First-principles data

Task: estimate the TM result for NbSn2 in I4/mmm (remark: doubtful: it includes the strain energy of another functional's geometry).
Answer: relative energy E_rel (reference: Fddd structure) -10.92 meV atom⁻¹